Simulation summary

## SrCaCo4C4 in I422
HSE06 results
theoretical band gap: 0.00 eV

## Fe2CoNi in P4/mmm, lattice fixed to that of Fe2NiPt
PBEsol results
density of states within about 0.2 eV of the Fermi level: 1.100 states/eV per atom
mean Fermi velocity: 3.202 10⁵ m/s
spin polarisation near the Fermi level: -67.89 %
shear modulus (Hill average): 48.85 GPa
Young's modulus (Hill average): 128.1 GPa
elastic constant C11: 141.5 GPa

## LuScMn4C4 in F222, +3.6% biaxial strain in the (001) plane
HSE06 results
volume: 11.0 Å³ per atom

## wurtzite CdTe, sheared by +1.2% between the [11-20] and [1-100] axes
Stillinger-Weber (force field) results
energy relative to the unstrained cell: 0.240 meV/atom
shear stress: 0.184 GPa

## FeIrPt6 in I4/mmm, biaxial ε_∥ = +1%, (001) plane
PBEsol results
volume: 14.7 Å³ per atom

## HgI in I4/mmm, biaxial ε_∥ = -3%, (001) plane
LDA results
theoretical smallest direct gap: 1.876 eV

## LiRhSe2 in P-3m1
r2SCAN+rVV10 results
volume: 17.8 Å³ per atom

## Ta6CrMo5 in Immm, biaxial ε_∥ = -1.5%, (010) plane
r²SCAN results
longest distance from Cr to its first shell of neighbours: 2.736 Å
strain normal to the (010) plane: 1.387 %